At the GGA-PBEsol level, Mg3Rh2Ni [#65] shows an E_f of -0.31 eV/atom.
According to GGA-PBEsol, HfZn3Ga3 [R-3m] has an E_f of -0.19 eV/atom.